First-principles data

Crystal & Case & Theory & Remark & Energy change on dissociation at 0 K [eV] \\
\hline
reaction MgClI⁺(g) → MgCl⁺(g) + I(g) & - & ωB97M-V//ωB97X-D3(BJ) & not checked against measurements & 1.39 \\
Cu⁻ + Br dissociation channel of gas-phase CuBr⁻ & - & ωB97M-V//ωB97X-D3(BJ) & not checked against measurements; includes a large, rough spin-orbit shift & 3.48 \\
gas-phase release of a singly charged oxygen cation from MoO$_{2}$Cl⁺ to form MoOCl & - & ωB97M-V//ωB97X-D3(BJ) & not checked against measurements & 10.40 \\
the gas-phase dissociation SiOI⁺ → SiO⁺ + I & - & ωB97M-V//ωB97X-D3(BJ) & not checked against measurements & 3.14 \\
gas-phase dissociation Rh(iPr-amd)(CO)2⁻ → Rh(CO)2 + iPr-amd⁻ & iPr-amd: N,N'-diisopropylacetamidinato & ωB97M-V//ωB97X-D3(BJ) & not checked against measurements & 2.36 \\
RuO$_{2}$H⁻(g) → Ru(O)H(g) + O⁻(g) & - & ωB97M-V//ωB97X-D3(BJ) & not checked against measurements; unsure, as CCSD(T) disagrees & 6.39 \\
gas-phase dissociation Ni(C2Me2)(CO)2⁻ → Ni(CO)2⁻ + MeC≡CMe & C2Me2: 2-butyne & ωB97M-V//ωB97X-D3(BJ) & not checked against measurements; the double hybrid and the other functionals disagree; more diffuse functions might bind the anion more; the ion is at best metastable & 0.93 \\
gas-phase release of a singly charged bromine cation from SiClBr$_{2}$I⁺ to form SiClBrI & - & ωB97M-V//ωB97X-D3(BJ) & not checked against measurements & 5.73 \\
the gas-phase dissociation SiEtF3⁻ → SiEtF2 + F⁻ & - & ωB97M-V//ωB97X-D3(BJ) & not checked against measurements; the ion is at best metastable; a dipole-bound anion wouldn't show in this basis & 2.79 \\
the gas-phase dissociation Zr(SiCl3)Cl3⁺ (rearranged) → Zr(SiCl3)Cl2⁺ (rearranged) + Cl & - & ωB97M-V//ωB97X-D3(BJ) & not checked against measurements & 2.62 \\
gas-phase dissociation GeMe2(tBu)⁻ → GeMe2 + tBu⁻ & - & ωB97M-V//ωB97X-D3(BJ) & not checked against measurements; a structure keeps a stray imaginary mode & 3.12 \\
gas-phase dissociation SiMe3(NCO)⁻ → SiMe3⁻ + NCO & - & ωB97M-V//ωB97X-D3(BJ) & not checked against measurements; the ion is at best metastable; a dipole-bound anion wouldn't show in this basis & 3.85 \\
anion dissociation (SnH₂(OH)₂⁻ → SnH(OH)₂⁻ + H, gas phase) & - & ωB97M-V//ωB97X-D3(BJ) & not checked against measurements & 0.88 \\
gas-phase dissociation Ta(O)Me⁻ → TaO + CH3⁻ & - & ωB97M-V//ωB97X-D3(BJ) & not checked against measurements & 3.79 \\
dissociation of AlH$_{2}$(SiH$_{3}$)⁺ into AlH$_{2}$ and SiH$_{3}$⁺ in the gas phase & - & ωB97M-V//ωB97X-D3(BJ) & not checked against measurements & 2.06 \\
the gas-phase dissociation GaH3(OH2)⁻ (in loosely held pieces) → GaH2(OH2)⁻ (as loosely held pieces) + H & - & ωB97M-V//ωB97X-D3(BJ) & not checked against measurements & 2.35 \\
gas-phase dissociation Se(SMe)2⁻ → Se(SMe)⁻ + SMe & - & ωB97M-V//ωB97X-D3(BJ) & not checked against measurements & 1.00 \\
gas-phase dissociation Si(vinyl)Cl2⁻ → SiCl2⁻ + C2H3 & - & ωB97M-V//ωB97X-D3(BJ) & not checked against measurements & 3.56 \\
the gas-phase dissociation SiO(OH)⁻ → SiO + OH⁻ & - & ωB97M-V//ωB97X-D3(BJ) & not checked against measurements & 3.40 \\
the gas-phase dissociation GeMe(vinyl)⁺ → Ge(vinyl) + CH3⁺ & - & ωB97M-V//ωB97X-D3(BJ) & not checked against measurements & 4.68 \\
the gas-phase dissociation NMe3⁺ → NMe2 + CH3⁺ & parent molecule: trimethylamine & ωB97M-V//ωB97X-D3(BJ) & not checked against measurements & 5.29 \\
GeH(CF$_{3}$)⁻ formation by gas-phase elimination of atomic H from GeH$_{2}$(CF$_{3}$)⁻ & - & ωB97M-V//ωB97X-D3(BJ) & not checked against measurements & 3.02 \\
gas-phase dissociation n-C4F9⁺ → C2F5⁺ + C2F4 & parent molecule: nonafluorobutyl radical & ωB97M-V//ωB97X-D3(BJ) & not checked against measurements & 1.86 \\
the gas-phase dissociation MgH(tBu)⁻ → Mg(tBu) + H⁻ & - & ωB97M-V//ωB97X-D3(BJ) & not checked against measurements & 2.30 \\
the gas-phase dissociation SnH3(CF3)⁺ → SnH2(CF3)⁺ + H & - & ωB97M-V//ωB97X-D3(BJ) & not checked against measurements & 1.31 \\
the gas-phase dissociation GeMe3(NH2)⁺ → GeMe3⁺ + NH2 & - & ωB97M-V//ωB97X-D3(BJ) & not checked against measurements & 1.60 \\
gas-phase reaction CHF$_{2}$CF$_{2}$CH$_{2}$F⁻ (weakly bound complex) → CHF$_{2}$CFCH$_{2}$F + F⁻ & parent molecule: 1,1,2,2,3-pentafluoropropane & ωB97M-V//ωB97X-D3(BJ) & not checked against measurements; the ion is at best metastable & 1.69 \\
the gas-phase dissociation ZrH4⁻ → ZrH3 + H⁻ & - & ωB97M-V//ωB97X-D3(BJ) & not checked against measurements & 3.29 \\
dissociation of AlH$_{2}$(OH)⁺ into AlH$_{2}$ and OH⁺ in the gas phase & - & ωB97M-V//ωB97X-D3(BJ) & not checked against measurements & 8.15 \\
bond cleavage in isolated ZrCl$_{3}$(NH$_{2}$)⁻ giving ZrCl$_{3}$ + NH$_{2}$⁻ & - & ωB97M-V//ωB97X-D3(BJ) & not checked against measurements & 4.67 \\
gas-phase dissociation Sn(hmds)2⁻ → Sn(hmds) + hmds⁻ & hmds: bis(trimethylsilyl)amido & ωB97M-V//ωB97X-D3(BJ) & not checked against measurements & 1.98 \\
the gas-phase dissociation NiMe2⁺ → NiMe + CH3⁺ & - & ωB97M-V//ωB97X-D3(BJ) & not checked against measurements & 3.85 \\